DFT results

## a parallel bilayer of MgI2 sliding from AbC AbC to AbC BcA stacking, sites lettered from the bottom, anions in capitals
optB86b-vdW results
remark: not checked against measurements
lattice constant (fixed at the lone layer's): 4.146 Å

## SnS2-supported ZrSSe layer (S-Zr-Se bottom to top) under the AbC AcB → AbC BaC sliding transition, sites lettered from the bottom, anions in capitals, strained to a common lattice
optB86b-vdW results
remark: not checked against measurements
lattice constant: 3.688 Å
change in the electrostatic potential step (vacuum above minus below): -55.1 mV
switchable 2D polarization (half the magnitude of the change in the vertical dipole per area): 0.244 pC/m

## single-layer α-In2Se3-structured AlGaSe3 with atomic planes Se/Al/Se/Ga/Se from the bottom up, relaxed from a polar start, fourfold metal below and sixfold above
LDA results
remark: not checked against measurements; another form is lower than the polar one
lattice constant: 3.732 Å
thickness between its outer atomic planes: 6.25 Å
height of the middle anion above the metals' mean: 0.355 Å
out-of-plane 2D polarization (positive upward): -11.70 pC/m
electrostatic potential step (vacuum above minus below): -1.322 V

## SnSe2-supported SnSSe layer (Se-Sn-S bottom to top) under the AbC AcB → AbC BaC sliding transition, sites lettered from the bottom, anions in capitals, strained to a common lattice
r2SCAN+rVV10 results
remark: not checked against measurements
lattice constant: 3.774 Å
biaxial strain of the SnSe2 layer: -1.08 %
biaxial strain of the SnSSe (Se-Sn-S from the bottom) layer: 1.02 %
magnitude of the electrostatic potential step across a lone SnSSe layer on this lattice: 0.300 V
change in the electrostatic potential step (vacuum above minus below): -17.3 mV
switchable 2D polarization (half the magnitude of the change in the vertical dipole per area): 0.077 pC/m

## antiparallel-stacked CaI2 bilayer (interlayer sliding, AbC AcB → AbC BaC), sites lettered from the bottom, anions in capitals
r2SCAN+rVV10 results
lattice constant (fixed at the lone layer's): 4.478 Å

## 5-layer stack of H-MoTe2 in AbA CaC BcB CaC AbA stacking, sites lettered from the bottom, anions in capitals
r2SCAN+rVV10 results
lattice constant (fixed at the lone layer's): 3.536 Å

## a bilayer of GaSe-type GaInS2 (S-Ga-In-S from the bottom) on GaSe sliding from AbbA BccB to AbbA CaaC stacking, sites lettered from the bottom, anions in capitals, strained to a common lattice
r2SCAN+rVV10 results
remark: not checked against measurements
lattice constant: 3.731 Å
biaxial strain of the GaSe layer: -0.54 %
biaxial strain of the GaSe-type GaInS2 (S-Ga-In-S from the bottom) layer: 0.57 %
magnitude of the electrostatic potential step across a lone GaSe-type GaInS2 layer on this lattice: 0.378 V
change in the electrostatic potential step (vacuum above minus below): 16.7 mV
switchable 2D polarization (half the magnitude of the change in the vertical dipole per area): 0.074 pC/m

## bilayer of GaSe-type Ga2SSe (S-Ga-Ga-Se from the bottom) on GaSe-type Ga2SSe (Se-Ga-Ga-S from the bottom) sliding from AbbA BaaB to AbbA CbbC stacking, sites lettered from the bottom, anions in capitals
optB86b-vdW results
remark: not checked against measurements
lattice constant (fixed at the lone layer's): 3.684 Å

## 4-layer GaSe with stacking sequence AbbA-BccB-CaaC-AccA, sites lettered from the bottom, anions in capitals
r2SCAN+rVV10 results
lattice constant (fixed at the lone layer's): 3.751 Å

## antiparallel heterobilayer of CdCl2 (top) and GaSe (bottom) under the AbbA BaC → AbbA CbA sliding transition, sites lettered from the bottom, anions in capitals, strained to a common lattice
r2SCAN+rVV10 results
remark: not checked against measurements
lattice constant: 3.769 Å
biaxial strain of the GaSe layer: 0.48 %
biaxial strain of the CdCl2 layer: -1.14 %
change in the electrostatic potential step (vacuum above minus below): 23.1 mV
switchable 2D polarization (half the magnitude of the change in the vertical dipole per area): 0.102 pC/m
interlayer binding energy (in AbbA BaC stacking): 13.11 meV/Å²

## bilayer of α-In2Se3-type In2S3 (fourfold side down) on α-In2Se3-type In2S3 (fourfold side up) sliding from AcBbA BcCaB to AcBbA CaAbC stacking, under a vertical pressure of 4 GPa, sites lettered from the bottom, anions in capitals
optB86b-vdW results
remark: not checked against measurements; a layer's own planes slip at some shifts, so it may keep its form only by symmetry
lattice constant (fixed at the lone layer's): 3.882 Å
change in the electrostatic potential step (vacuum above minus below): -42.9 mV
switchable 2D polarization (half the magnitude of the change in the vertical dipole per area): 0.190 pC/m

## antiparallel bilayer of Sb2Te3 sliding from AbCaB CbAcB to AbCaB AcBaC stacking, sites lettered from the bottom, anions in capitals
LDA results
remark: not checked against measurements
lattice constant (fixed at the lone layer's): 4.208 Å
change in the electrostatic potential step (vacuum above minus below): -123.2 mV
switchable 2D polarization (half the magnitude of the change in the vertical dipole per area): 0.545 pC/m
sliding barrier: 43.11 meV per unit cell
sliding barrier per area: 2.811 meV/Å²
peak interlayer shear stress: 594 MPa